Calculated properties

## Si3C (P63mc, #186)
OFR2 results
volume: 14.8 Å³ per atom

## CdInNO (Pmc21)
SevenNet-l3i5 (machine-learned potential) results
lowest optical phonon at the zone centre (negative if imaginary): 65.26 cm⁻¹

## In2NaCsSi2 (P4mm, #99)
HSEsol results
volume: 29.6 Å³ per atom

## HfYB4 (P6/mmm, #191)
r2SCAN results
volume: 10.9 Å³ per atom

## K2Cd2SSe2 (C2/m)
PET-OMAD-S (machine-learned potential) results
formation energy: -0.87 eV per atom

## Ga3CdRh2 (Fmmm, #69)
PET-MAD-S 1.6 (machine-learned potential) results
formation energy: -0.46 eV per atom

## TiZnO3 (R3c, #161), at the lattice parameters of ZnSnO3
PBEsol results
computed band gap: 2.99 eV
experiment: unstrained TiZnO3 (R-3): band gap = 3.1 eV

## Ni3PdCr2P3 (Amm2, #38)
SevenNet-l3i5 (machine-learned potential) results
volume: 11.7 Å³ per atom

## LuCoSi (P4/nmm)
PBEsol+DMFT results
largest lasting moment of a d shell in the paramagnet: 0.151 μB
largest instantaneous moment of a d shell: 1.383 μB
mass enhancement of the quasiparticles: 1.138

## TeOCl2 (Pca21, #29)
HSE06+D3(BJ) results
remark: doubtful: it relaxed to a cell whose proportions differ from the given one's by over 8%
formation energy: -0.79 eV per atom

## Ga4BAs3Sb2 (Cm)
PBEsol results
lowest optical phonon at the zone centre (negative if imaginary): 51.97 cm⁻¹

## RbNa5H6 (P-62m)
PBEsol results
formation energy: -0.13 eV per atom

## ZnTi2N MAX phase, biaxially strained by +2% in the (0001) plane, cell otherwise fixed
PET-MAD-S 1.6 (machine-learned potential) results
energy relative to the unstrained cell: 10.87 meV/atom
mean in-plane stress, positive in tension: 6.527 GPa

## SnGe3S8 (C2)
r2SCAN results
density: 3.231 g/cm³
mean distance to the nearest neighbour: 2.239 Å
lattice constant a: 8.144 Å
lattice constant b: 9.170 Å
lattice constant c: 8.163 Å
β of the conventional cell: 90.02 °

## Pb3Si2 (R-3m, #166)
LDA results
elastic constant C33: 93.20 GPa
elastic constant C44: 22.97 GPa
Poisson's ratio (Hill average): 0.272
longitudinal speed of sound in a polycrystal: 3.297 km/s
transverse speed of sound in a polycrystal: 1.846 km/s
elastic Debye temperature: 198.1 K

## GaSr5 (P4/mmm, #123), at the lattice parameters of Ca5Ga
PBEsol results
density of states within about 0.2 eV of the Fermi level: 1.042 states/eV per atom
Drude plasma energy (mean over directions): 2.292 eV
Drude plasma energy (in the basal plane): 2.687 eV
Drude plasma energy (along c): 1.151 eV
resistivity times mean free path, ρλ (mean over directions): 29.59 10⁻¹⁶ Ω m²
resistivity times mean free path, ρλ (in the basal plane): 22.06 10⁻¹⁶ Ω m²

## PtSi2 (Pnnm, #58)
PBEsol results
volume: 15.7 Å³ per atom

## Ni2Pt7 (P-31m, #162), pressurized to 5 GPa
r2SCAN results
change in volume: -1.923 %

## NiW2 (Cmmm, #65), at the lattice parameters of W2Mo
PBEsol results
remark: without LO-TO splitting
highest zone-center phonon: 190 cm⁻¹

## L12 Pd3Ti
optB86b-vdW results
lowest optical phonon at the zone centre (negative if imaginary): 139.3 cm⁻¹

## RhTaZr2 (Cmmm, #65)
r2SCAN results
density of states within about 0.4 eV of the Fermi level: 0.828 states/eV per atom

## Ir3Cu (Cmmm, #65)
PBEsol results
remark: without LO-TO splitting
highest zone-center phonon: 220 cm⁻¹

## GaV (Cmcm, #63), under biaxial strain of -1.5% in the (001) plane
CHGNet 0.3.0 (machine-learned potential) results
energy relative to the unstrained cell: 3.067 meV/atom
mean in-plane stress, positive in tension: -2.618 GPa

## MoRuV6 (P4/mmm, #123)
PET-OMAD-S (machine-learned potential) results
lowest optical phonon at the zone centre (negative if imaginary): 153.6 cm⁻¹

## monoclinic Cu2GeS3 (Cc), +1.5% biaxial strain in the (001) plane
HSE06 results
volume: 19.0 Å³ per atom

## KHBrI (Pm)
HSE06 results
computed smallest direct gap: 4.905 eV

## PdIr2Ge3 (P4/mmm, #123)
r2SCAN+SOC results
formation energy: 0.03 eV per atom

## PS2 (C2)
PET-OMat-S+D3(BJ) (machine-learned potential) results
volume: 22.1 Å³ per atom

## TaRbF3 (Pm-3m, #221)
PET-OMAD-S (machine-learned potential) results
lowest optical phonon at the zone centre (negative if imaginary): 68.08 cm⁻¹

## Sc2Y (R-3m, #166)
HISS+SOC results
volume: 28.6 Å³ per atom

## V2MgS6 (C2/m, #12), under biaxial strain of +3% in the (001) plane
PBEsol results
remark: doubtful
static dielectric constant: 21.1

## Al6Si5 (R-3c, #167)
r2SCAN+rVV10 results
computed band gap: 0.75 eV